Nb$_{3}$Mn$_{2}$Ga$_{3}$ (Immm, orthorhombic) was studied in DFT (r2SCAN), where its Mn-site V$_{zz}$ equals -0.51 ×10²¹ V/m², its asymmetry parameter of the electric field gradient at Mn equals 0.59, its Mn quadrupolar coupling constant C$_{Q}$ (absolute value) equals 4.10 MHz and its highest Mn NQR frequency equals 1.16 MHz.
Sr$_{2}$PdPtZn (Imm2, orthorhombic) was studied in DFT (r2SCAN), where its bulk elastic modulus equals 63 GPa.